First-principles data

gaseous Ga(EtCp)Me2 (name: (ethylcyclopentadienyl)dimethylgallium) was studied in G0W0@ωB97X-D3(BJ)//ωB97X-D3(BJ) (remark: not checked against measurements), where its binding energy of occupied level 8 (counted from the highest, with levels of like energy grouped) equals 13.8 eV, its binding energy of occupied level 9 (counted from the highest, with levels of like energy grouped) equals 14.2 eV, its binding energy of occupied level 10 (counted from the highest, with levels of like energy grouped) equals 15.0 eV, its binding energy of occupied level 11 (counted from the highest, with levels of like energy grouped) equals 16.5 eV, its binding energy of occupied level 12 (counted from the highest, with levels of like energy grouped) equals 17.3 eV and its binding energy of occupied level 13 (counted from the highest, with levels of like energy grouped) equals 17.8 eV.
A S–Si defect pair (S_Ge–Si_Ge) in Ge (at the measured lattice, charge +1, spin 1/2, about Cs symmetry, nucleus: S with 1 Si at 2.26 Å and 2 Ge at 2.45 Å, part of the defect, 2.97 Å from the atom with the most spin) was studied in HSE, where its quadrupole coupling eQVzz/h of ³³S equals 20.9 MHz, its field-gradient asymmetry η equals 0.14, its net spin on the atom (in its Voronoi cell) equals 0.107 electrons, its net s spin on the atom (in its PAW sphere) equals 0.020 electrons, its net p spin on the atom (in its PAW sphere) equals 0.049 electrons and its net d spin on the atom (in its PAW sphere) equals 0.003 electrons.
Within rev-vdW-DF2, the reaction Rh(C2H4)2(Cp)* → Rh(C2H4)(Cp)* + C2H4* on Rh(211) precovered with 1.7 (Cp) per nm² (1.78 nm² cell) (remark: this method missed its lab check on clean surfaces' barriers; the layer rearranges into a higher form than its reference, and a lower one may exist; the search may have missed a lower arrangement of the layer) is found to have an energy of the transition state relative to the gas-phase reactant of -2.66 eV.
water-induced Si–F bond scission in the Si(SiH3)3–F cluster model of post-halogen-etch Si in aqueous media (6 further explicit waters, in pure water, associative path) was studied in ωB97M-V/SMD//B3LYP-D4 (remark: this method missed its lab check; the change with temperature is unreliable; rough, as its top isn't a saddle), where its log10 of the Eyring rate per bond in s⁻¹ (80 °C, in pure water) equals 2.9 and its log10 of the Eyring rate per bond in s⁻¹ (160 °C, in pure water) equals 2.9.
Within HSE06 ΔSCF on r2SCAN+rVV10 geometries, a C atom (bonded to H, 2 C and Co; one of 5 alike) of intact adsorbed CoCp(CO)2 on clean α-Al2O3(0001) surface (coverage 0.73 per nm²) (remark: not checked against measurements) is found to have a core-level C 1s binding-energy shift (relative to C bonded to H, 2 C and Co in gaseous CoCp(CO)2) of 0.01 eV.
a single Ag adatom on hydroxylated monoclinic HfO2(-111), with 2.3 terminal OH and 2.3 bridging OH per nm² (unreacted with the surface) was studied in GGA-PBEsol (remark: the same calculation in r2SCAN+rVV10 missed its lab check), where its binding energy against the free atom (positive if bound) equals 0.65 eV.
Within LAK on r2SCAN geometries, an O atom (bonded to 1 In, 1 Ga and 2 Zn; 2.59 Å from the defect) at an O vacancy with one H 2.4 Å away (charge -1; as H on metal; the missing O was bonded to 1 In, 1 Ga and 2 Zn; the metals nearest to the vacant site are Zn at 1.5 Å, Zn at 1.6 Å, In at 2.0 Å, Ga at 3.0 Å and Ga at 3.6 Å) in amorphous InGaZnO_x (In/Ga/Zn molar ratio 1/1/2) (remark: such values missed their lab check; a learned potential made the glass; it may ionize in a larger cell; metals trap two of the electrons, and in HSE06 such forms are almost never as stable as charge +1; includes a lasting rearrangement of the glass) is found to have a quadrupole coupling C_Q of ¹⁷O of 2.34 MHz.
Within optB88-vdW on rev-vdW-DF2 geometries, an ordered monolayer of the amine C6H7N (R-NH2 → RNH2*, R = phenyl) on unmodified copper (110) (3.19 molecules per nm², 2 per cell) (remark: not checked against measurements; a thicker slab binds a little more weakly) is found to have a reaction energy per molecule (from the uncoated surface and the gas, negative if favourable) of -1.20 eV.
the gas-phase ion-pair formation e⁻ + CoCp(CO)(SMe2) → Co(CO)(SMe2)⁺ + Cp⁻ + e⁻ was studied in r2SCAN-D4//ωB97X-D3(BJ) (remark: not checked against measurements; a ground state's spin is unsure), where its thermochemical threshold energy at 0 K equals 7.83 eV.
A C atom (in a molecule with no bond to the surface; bonded to N and 2 C; C-N 1.36 Å, C-C 1.40 to 1.41 Å) of intact adsorbed benzotriazole on Ru(0001) slab with H adatoms in threefold fcc sites at full monolayer coverage (coverage 0.99 per nm²) was studied in r2SCAN on r2SCAN+rVV10 geometries (remark: a charge-transfer final state, so the main line may lie higher), where its Bader charge of C (with the core hole, counting its charge) equals -0.80 e and its adsorbate's gain of Bader electrons with the core hole (which overstates the charge transfer) equals 0.43.
Within binary-encounter-Bethe (BEB) theory on G0W0 levels//ωB97X-D3(BJ), gaseous Sn(nBu)Cl2 (name: butyldichlorotin) (remark: this method missed its lab check) is found to have a peak total electron-impact ionization cross section of 22.9 Å².
Within LAK ΔSCF on r2SCAN geometries, an In atom (with a share of the trapped electrons; neighbours O at 2.07, 2.12, 2.17, 2.22 and 2.46 Å; nearest metal In at 2.82 Å; 2.6 Å from the defect) at an O vacancy (charge 0; the missing O was bonded to 2 In, 1 Ga and 1 Zn; nearest metals Ga at 2.2 Å, Zn at 2.2 Å, In at 2.3 Å, In at 2.6 Å and In at 3.0 Å) in amorphous InGaZnO_x (In/Ga/Zn molar ratio 2/1/1) (remark: not checked against measurements; a learned potential made the glass; includes a lasting rearrangement of the glass) is found to have a core-level In 3d binding-energy shift (relative to its element's mean in the defect-free film) of -0.50 eV.
A Ca–vacancy defect pair (Ca_Al–Va_N) in AlN (in its lowest form at each charge) was studied in r²SCAN (remark: not checked against measurements), where its relaxation volume (charge 0) equals 8.8 Å³, its slope of the formation energy with tensile biaxial strain in the (001) plane (charge 0) equals -224 meV/%, its slope of the formation energy with tensile strain under uniaxial stress along [100] (charge 0, minimum over orientations) equals -95 meV/% and its slope of the formation energy with tensile strain under uniaxial stress along [100] (charge 0, maximum over orientations) equals -49 meV/%.
the reaction AlCpCl2* → AlCpCl* + Cl* on Al-terminated Ni2Al3(10-11) was studied in harmonic transition-state theory on rev-vdW-DF2 (remark: this method missed its lab check on barriers), where its log10 of the forward rate constant in s⁻¹ (200 °C) equals 8.2, its log10 of the forward rate constant in s⁻¹ (300 °C) equals 8.7, its log10 of the forward rate constant in s⁻¹ (400 °C) equals 9.1, its log10 of the backward rate constant in s⁻¹ (300 °C, per site at unit coverages) equals 8.6 and its log10 of the reaction probability per collision from the gas (300 °C) equals 0.0.
Within ωB97M-V/SMD//B3LYP-D4, the aqueous cleavage of the Si-O bond of SiF-O at a bridgehead of the cage Si(OSiH2O)3SiH (a cluster model of SiO2) by HF2⁻ (3 further explicit waters, etchant at 1 mol/L, an alternative to the lowest path found, associative path) (remark: this method missed its lab check) is found to have a Gibbs energy barrier at 25 °C (largest rise from the reactants or any minimum reached first) of 42.2 kJ/mol.
the reaction CH3OH* + Cl* → CH3O* + HCl* on Mo(110) precovered with 8.9 Cl per nm² (1.12 nm² cell) was studied in optB88-vdW//rev-vdW-DF2 (remark: the same calculation in rev-vdW-DF2 missed its lab check on clean surfaces' barriers; the saddle has no imaginary mode on a rigid slab), where its activation barrier from the separately adsorbed reactants equals 0.63 eV.
a wurtzite-phase Al0.67Sc0.33N (0001) layer between two grounded Ti-terminated TiN (111) contacts (8 cation planes thick, ordered alloy with zigzag chains of the rarer cation, rock-salt TiN strained to fit the film, abrupt single-domain model, with Sc in place of all the outermost cations at its top interface) was studied in r2SCAN+rVV10 (remark: not checked against measurements; the electrode is strained by up to 5.6%), where its energy difference between the polarities (polarized up minus down) equals 0.46 J/m².
*HCHO → *HCO + *H on CH2CHCH2*-precovered Ir(111), 2.9 CH2CHCH2* nm⁻² (1.03 nm² cell) was studied in r2SCAN+rVV10//rev-vdW-DF2 (remark: the same calculation in rev-vdW-DF2 missed its lab check on clean surfaces' barriers; any barrier to entering the layer is left out; the saddle is mainly another motion than the bond's breaking), where its energy of the transition state relative to the gas-phase reactant equals -1.21 eV.
An S atom (in F3S; bonded to 3 F, and to N of the surface) of reacted SF6 (split into F3S (on N), F (on N) and 2 × F (on Ga)) on bare GaN(10-10) (coverage 1.01 per nm²) was studied in HSE06 ΔSCF on r2SCAN+rVV10 geometries (remark: not checked against measurements; other products may be lower; less sure, as electrons probably drifted into a level that the hole pulls down), where its core-level S 2p3/2 binding-energy shift (relative to S bonded to 6 F in gaseous SF6) equals -6.75 eV.
Within r2SCAN+rVV10, the band of the scissor of SiH2 bonded to two O (one mode per cell) at the reacting site after the step O-H* + O-SiH3* → (O)2SiH2* + H2 (earlier: SiH3(NiPr2) binds at O-H and loses NiPr2 as HNiPr2) on a-InGaZnO4 with 6.9 surface OH sites per nm² (1.2 nm² cell) (remark: such values missed their lab check in r2SCAN+rVV10; one small patch, and a learned potential made the glass; the product may have lower forms) is found to have a harmonic wavenumber of 997 cm-1 and a harmonic wavenumber with D in place of H of 723 cm-1.
Within transition-state theory with Eckart tunneling on PW6B95-D3(BJ)//ωB97X-D3(BJ), the gas-phase abstraction Pt(CH3)2(cod) + NH2 → Pt(CH2)(CH3)(cod) + NH3 (cod: 1,5-cyclooctadiene) (remark: not checked against measurements) is found to have a log10 of the rate constant in cm³ molecule⁻¹ s⁻¹ (100 °C, high-pressure limit) of -14.6, a log10 of the rate constant in cm³ molecule⁻¹ s⁻¹ (200 °C, high-pressure limit) of -14.4, a log10 of the rate constant in cm³ molecule⁻¹ s⁻¹ (300 °C, high-pressure limit) of -14.2 and a log10 of the rate constant in cm³ molecule⁻¹ s⁻¹ (400 °C, high-pressure limit) of -14.0.
the transition state of the gas-phase protolysis Mo((CH3)3CN)2Cl2 + HI → Mo((CH3)3CN)2ClI + HCl (singlet path) was studied in ωB97X-D3(BJ), where its magnitude of the imaginary frequency equals 468 cm-1 and its total Hirshfeld charge on the first reactant's atoms equals -0.01 e.
An O atom (in C3NiO3; bonded to C; one of 3 alike) of the adsorbed product of the step Ni(CO)4 → Ni(CO)3* + CO on Si3N4(0001) (β phase, NH2: 6.0 nm⁻², NH: 6.0 nm⁻²) (coverage 0.67 per nm²) was studied in PBEsol ΔSCF on r2SCAN+rVV10 geometries (remark: not checked against measurements; the product may have lower forms; less sure, as electrons probably drifted into a level that the hole pulls down), where its core-level O 1s binding-energy shift (relative to O bonded to C in gaseous Ni(CO)4) equals -2.77 eV.
Within GGA-PBEsol, Ru on Si's site in 4H-SiC [P63mc] (4H polytype, hexagonal (h) Si site, charge +1, 1 unpaired electron) (remark: rough, as its electronic state depends on the k-points; the force constants are rough; sensitive to a small gap between the defect's levels) is found to have an on-site force constant of Ru (softest direction) of 19.2 eV/Å², an on-site force constant of Ru (intermediate direction) of 20.4 eV/Å² and an on-site force constant of Ru (stiffest direction) of 27.7 eV/Å².